DFT results

crystal; space group; theory; result
CaNi5Si2; Immm, orthorhombic; r2SCAN meta-GGA; "average Bader volume of Ca 12.4 Å3; average Bader volume of Ni 13.6 Å3; average Bader volume of Si 12.7 Å3"
SrAl2SiS6; C2/c, monoclinic; r²SCAN+rVV10; "average Bader volume of Sr 20.2 Å3; average Bader volume of Al 5.2 Å3; average Bader volume of Si 6.0 Å3; average Bader volume of S 34.7 Å3"
C14H12F2O8Zn; C2/c, monoclinic; r²SCAN+rVV10; "average Bader volume of Zn 10.7 Å3; average Bader volume of H 3.7 Å3; average Bader volume of C 9.1 Å3; average Bader volume of O 16.1 Å3; average Bader volume of F 16.0 Å3"
Ta5CrMn4; P4/mmm, tetragonal; r2SCAN meta-GGA; "average Bader volume of Ta 14.8 Å3; average Bader volume of Cr 13.1 Å3; average Bader volume of Mn 13.8 Å3"
C10H8BrNO3; P2_1, monoclinic; r²SCAN+rVV10; "average Bader volume of C 9.7 Å3; average Bader volume of H 5.9 Å3; average Bader volume of O 15.8 Å3; average Bader volume of N 9.2 Å3; average Bader volume of Br 34.0 Å3"
Rb3La3NpS8; R-3m, rhombohedral; r²SCAN+rVV10; "average Bader volume of Rb 28.8 Å3; average Bader volume of La 21.7 Å3; average Bader volume of Np 19.4 Å3; average Bader volume of S 35.4 Å3"
CsMoH2Br8; P-1, triclinic; r²SCAN+U+rVV10; "average Bader volume of Cs 37.4 Å3; average Bader volume of Mo 12.9 Å3; average Bader volume of H 4.6 Å3; average Bader volume of Br 35.1 Å3"
η-carbide-type Zr4Pt2O; -; r2SCAN meta-GGA; "average Bader volume of Zr 14.3 Å3; average Bader volume of Pt 27.3 Å3; average Bader volume of O 11.1 Å3"
SrSn2Te3; Pmc2_1, orthorhombic; r²SCAN+rVV10; "average Bader volume of Sr 20.4 Å3; average Bader volume of Sn 26.9 Å3; average Bader volume of Te 42.3 Å3"
Fr2TlNbO4; I-4, tetragonal; r2SCAN meta-GGA; "average Bader volume of Fr 39.9 Å3; average Bader volume of Tl 31.2 Å3; average Bader volume of Nb 12.1 Å3; average Bader volume of O 19.5 Å3"
HgSe2·2NH3; P-1; r²SCAN+rVV10; "average Bader volume of Hg 25.1 Å3; average Bader volume of N 17.1 Å3; average Bader volume of H 4.1 Å3; average Bader volume of Se 30.5 Å3"
Au12Zn6In; R-3, rhombohedral; r2SCAN meta-GGA; "average Bader volume of Au 19.3 Å3; average Bader volume of Zn 11.7 Å3; average Bader volume of In 15.5 Å3"